Calculated properties

Formula	Space group	System	Functional	Remark	Result
4H-SiC	P63mc	Mg on Si's site next to interstitial H, 4H polytype, charge -1, Cs symmetry, local vibrational mode: the 3rd highest of 3, a bend or wag of H across its bond to C, in a phonon gap	PBEsol at r2SCAN's lattice	its lab check passed, but had no case like this	harmonic wavenumber 706 cm-1
hydroxylated α-Al2O3(0001), with 15.3 bridging OH per nm²	-	band of the C-C stretch of CH bonded to two C (the higher in wavenumber of 2 such; one mode per cell) at the reacting site after the step O-H* + Hf(MeCp)2Me(OMe) → O-Hf(MeCp)2(OMe)* + CH4, 1.4 nm² cell	PBEsol	not checked against measurements; the product may have lower forms	infrared intensity (per cell, field normal to the surface) 0.1 km/mol